formula; space group; case; method; remark; result
RuPdAs; F-43m, cubic; -; DFT-PBEsol; -; bulk modulus B 201 GPa
Y2C3N6; C2/m, monoclinic; C-site Ge (Ge(C)) (site 1 of 2), 1 of 9 replaced; DFT-HSE06; -; substitutional energy 3.20 eV
CuO; P42/mmc, tetragonal; O-site S (S(O)), 1 of 16 replaced; GAM; doubtful: a missing or small moment may come from starting with too little spin, or none; density of states within about 0.4 eV of the Fermi energy 0.582 states/eV per atom
VW2Si6; I4/mmm, tetragonal; -; SCAN+rVV10; -; density of states within about 0.4 eV of the Fermi energy 0.245 states/eV per atom
CdAl4P4Se; R3m, rhombohedral; neutral Al vacancy (V(Al)) (site 4 of 4), 40-site supercell; WC; -; "total spin moment per cell 1 μB; largest on-site spin moment 0.246 μB"
Cd2HgS2Te; Imm2, orthorhombic; neutral S-on-Te antisite defect (S(Te)), 30-site supercell; DD-PBE0; -; "computed largest gap near EF 0.890 eV; computed HOMO-LUMO gap 0.890 eV"
NiSe2; P-3m1, trigonal; atomically thin sheet, layer count 5; optB86b-vdW; -; density of states within about 0.2 eV of the Fermi energy 0.496 states/eV per atom
Mg8SiGe3; Pm-3m, cubic; neutral Ge vacancy (V(Ge)), 24-site supercell; DFT (LDA); doubtful; total spin moment per cell 0.000 μB
MoSn3S4Te4; Cm, monoclinic; neutral Mo-on-Sn antisite defect (Mo(Sn)) (3-fold site), vs. pure elements, 24 atoms/cell; PET-OMAD-S (machine-learned potential); -; E_f -0.66 eV
(100) FrCdP surface; P4/nmm, tetragonal; 11.2 Å thick film; HSEsol+SOC; -; CBM depth below vacuum 2.64 eV
(010) YScSb2 surface; Pmmn, orthorhombic; 12.0 Å thick film; DFT-r2SCAN; -; surface formation energy 0.56 J m⁻²
(100) LaZn3Si surface; I4mm, tetragonal; 4.2 Å thick film; DFT-r2SCAN; -; workfunction 3.63 eV